Calculated properties

Al1 N2 Sc1 [#166], neutral Al-on-Sc antisite (Al_Sc), 28-site supercell by hybrid DFT (HSE06) -> calculated widest gap near the Fermi level 2.282 eV, calculated gap between filled and empty levels 2.282 eV
Ge1 Si1 [#51], Ge-site As (As_Ge) (next to 2 Ge and 2 Si), 1 out of 16 by GFN1-xTB (tight binding) -> calculated widest gap near the Fermi level 0.317 eV, calculated gap between filled and empty levels 0.000 eV; vs experiment: Si0.5Ge0.5 (alloy, amorphous): optical gap = 1.45 eV (film, hydrogenated a-Si,Ge:H, about 50 at.% Ge, glow discharge, Tauc plot)
hafnium titanate (HfTiO4) [#13], Ti-site Bi (Bi_Ti), x_Bi = 25% by DFT (LDA) -> calculated widest gap near the Fermi level 1.272 eV, calculated gap between filled and empty levels 0.000 eV; vs experiment: HfTiO4 (orthorhombic, Pbcn): optical gap = 3.42 eV (film, as deposited, indirect allowed transition, XPS Hf:Ti 0.48:0.52, optical absorption)
potassium chloride (KCl) [#71], -1% biaxial strain in the (110) plane by DFT (LDA) -> calculated widest gap near the Fermi level 4.846 eV, calculated gap between filled and empty levels 4.846 eV; vs experiment: unstrained KCl (Fm-3m): band gap = 8.4 eV (direct)
Cd1 Hg1 Se2 [#156], neutral Cd-on-Hg antisite (Cd_Hg), 36-site supercell by hybrid DFT (HSE06) -> calculated widest gap near the Fermi level 0.685 eV, calculated gap between filled and empty levels 0.685 eV
Mg1 Pb1 S6 Zr2 [#6], Zr-site Ta (Ta_Zr), 1 out of 6 by DFT (r2SCAN) -> calculated widest gap near the Fermi level 1.627 eV, calculated gap between filled and empty levels 0.000 eV
NaBr [R-3m], neutral Na interstitial, under +1.5% of biaxial strain in the (111) plane, 32-atom cell by DFT-PBE -> calculated widest gap near the Fermi level 3.886 eV, calculated gap between filled and empty levels 0.000 eV; vs experiment: undoped NaBr (Fm-3m): band gap = 7.7 eV (single crystal)
Mn2 O4 Sr1 [#15] by HSEsol -> calculated widest gap near the Fermi level 3.756 eV, calculated gap between filled and empty levels 3.756 eV, largest spin moment on one atom 3.217 μB